Simulation summary

| compound | system | method | remark | ⁶⁷Zn HFC tensor eigenvalue of least magnitude [MHz] | ⁶⁷Zn principal hyperfine coupling constant (intermediate in magnitude) [MHz] | largest-magnitude principal value of the ⁶⁷Zn hyperfine tensor [MHz] |
|---|---|---|---|---|---|---|
| alpha-aluminum oxide | complex formed by a zinc substitutional on aluminum and a magnesium substitutional on aluminum (ZnAl–MgAl), charge 0, spin 1, about C1 symmetry, nucleus: Zn with 6 O at 1.92 to 2.24 Å, part of the defect, 2.24 Å from the atom with the most spin | hybrid DFT (HSE06) | the isotropic part lacks core polarization | -46.3 | -53.2 | -65.8 |
| wurtzite zinc oxide | tellurium substitutional on oxygen (TeO), charge +1, spin 1/2, about C1 symmetry, nucleus: Zn with 3 O at 1.94 to 1.95 Å and 1 Te at 2.64 Å, 2.64 Å from the atom with the most spin | hybrid DFT (HSE06) | the isotropic part lacks core polarization | -21.4 | -40.0 | -40.4 |